| Compound | Space group | System | Theory | Remark | Result |
|---|---|---|---|---|---|
| hydroxylated monoclinic HfO2(-111) slab carrying 2.3 bridging and 2.3 terminal OH groups per square nanometer | - | band of the torsion of OH bonded to Hf (mixed with the motion of the slab's own bonds; one mode per cell) at the reacting site before the step O-H* + Si(nPr)Cl3 → O-Si(nPr)Cl2* + HCl, computational cell 1.3 nm² in area | rev-vdW-DF2 | not checked against measurements; less sure, as it couples to atoms that were held | IR intensity per cell with the field normal to the surface 17 km/mol |
| Cl loss from adsorbed CoCl2 to give CoCl* and Cl* on the Co/Si termination of CoSi(100) in the presence of preadsorbed Si (13.7 atoms nm⁻²) | - | slab area 1.17 × 10⁻¹⁴ cm² per cell | rev-vdW-DF2 | the saddle has no imaginary mode on a rigid slab | Co-Cl bond length in the transition state (breaking bond) 3.56 angstrom; net adsorbate charge at the transition state from Bader analysis -1.68 e; ZPE correction to the forward barrier -0.01 eV |
| monoclinic ZrO2 | P21/c | C on O's site next to Ti on Zr's site, charge -2, on the O site with 4 Zr at 2.15 to 2.27 Å, atom: C with 1 Ti at 1.90 Å and 3 Zr at 2.17 to 2.22 Å, part of the defect | PBEsol ΔSCF on r²SCAN geometries | such values missed their lab check; less sure, as charge may have moved towards the hole | ΔE_B(C 1s) relative to C_i (q = +4) -10.66 eV |
| CH3CH2I* → CH3CHI* + H* on acac-precovered Ru(0001) (2.5 acac/nm²) | - | 1.59 nm² cell, acac: acetylacetonate | harmonic transition-state theory on rev-vdW-DF2 | this method missed its lab check on clean surfaces' barriers; the barrier may be too high, as the path starts above the reactants' lowest state | base-10 logarithm of the forward reaction rate constant in s⁻¹ at 200 °C -7.2; base-10 logarithm of the forward reaction rate constant in s⁻¹ at 300 °C -3.8; base-10 logarithm of the forward reaction rate constant in s⁻¹ at 400 °C -1.4; log10 of the site-normalized backward rate constant in s⁻¹ at unit coverages, 300 °C 4.7; common logarithm of the reaction probability per surface collision from the gas phase at 300 °C, layer blocking not included -6.5 |
| ZB GaAs | - | Mg incorporated on the Ga sublattice neighboring an As vacancy, charge +2, atom: As with 3 Ga at 2.42 to 2.45 Å and 1 Mg at 2.49 Å, 2.5 Å from the defect | HSE06 ΔSCF on r²SCAN geometries | such values missed their lab check; one k-point can split like atoms by about 0.3 eV | change in arsenic 3d binding energy from its perfect-crystal value 0.02 eV |
| uncovered (0001) face of cobalt | - | C atom (bonded to N and 2 C, and to Co of the surface) of intact adsorbed benzotriazole, adsorbed at a surface density of 1.19 × 10¹⁴ per cm² | RPBE ΔSCF on r²SCAN+rVV10 geometries | its lab check passed, but had no case like this | C 1s BE (vs. E_F, one-point calibration to experiment) 285.37 eV |
| α-cristobalite SiO2(101) with 4.9 single silanols per nm² | - | reaction O-SiH2(NEt2)* + NH3 → O-SiH(NH2)(NEt2)* + H2 (co-reactant's ligand exchange; following O-H* + SiH2(NEt2)2 → O-SiH2(NEt2)* + HNEt2; the grafted Si is bonded to one O of the surface), 1.63 nm² cell | HSE06-D3(BJ)//r²SCAN+rVV10 | - | vacuum-referenced LUMO level of the slab after the step and desorption of any gaseous product -0.89 eV |
| HfZrO4 | Pc | C on O's site, on the O site with 2 Hf + 2 Zr neighbours at a mean 2.19 Å, net spin 1 μB at charge -1 and 0 μB at charge -2 | DD-r²SCAN | one charge is never the lowest (negative U); such barriers missed their lab check, and real ones can be far lower | ΔE_b for electron capture, q = -1 (classical, from potential energy curves along the configuration coordinate) 0.89 eV; Marcus barrier for conduction-band electron capture by the -1 charge state 0.86 eV |
| gas-phase insertion Pt(CH3)3Cp + SiHCl → Pt(SiHClCH3)(CH3)2Cp | - | - | transition-state theory with Eckart tunneling on r²SCAN-D4//ωB97X-D3(BJ) | the same calculation in ωB97M-V missed its lab check on rates; may be far slower at low pressure; another path may be far faster | log10 rate constant (cm3 molecule-1 s-1, 100 °C, high-P limit) -15.2; log10 rate constant (cm3 molecule-1 s-1, 200 °C, high-P limit) -15.4; log10 rate constant (cm3 molecule-1 s-1, 300 °C, high-P limit) -15.4; log10 rate constant (cm3 molecule-1 s-1, 400 °C, high-P limit) -15.4 |
| alpha-GaN | - | Ca incorporated on the Ga sublattice neighboring Cd incorporated on the Ga sublattice, total magnetic moment 1 μB for q = +1 and 0 μB for q = 0 | DD-r²SCAN | the spin is unsure; may be a broken-symmetry spin state; from an extrapolated curve; such barriers missed their lab check, and real ones can be far lower | classical hole capture barrier at charge 0 from the configuration coordinate diagram 0.00 eV; Marcus barrier height for hole trapping at the defect with charge 0 0.01 eV |
| amorphous ZrF4 | - | reaction Zr* + 4 F* + 4 Al(CH3)3(g) → Zr vacancy + Zr(CH3)4(g) + 4 AlF(CH3)2(g) at a top Zr atom (originally bonded to 6 F), 1.39 nm² cell | RPBE//r²SCAN+rVV10 | r2SCAN+rVV10 missed its lab check on which materials etch; one site of one small amorphous model | overall energy of reaction per atom etched 2.87 eV |
| uncovered (111) face of rhodium | - | band of the rock of CH3 bonded to two Rh (the higher in wavenumber of 2 such; one mode per cell) at the reacting site before the step Me* + H* → CH4 (earlier: CH4 dissociates at a bond to H), computational cell 1.0 nm² in area | r²SCAN+rVV10 | not checked against measurements | IR intensity per cell with the field normal to the surface 0.5 km/mol |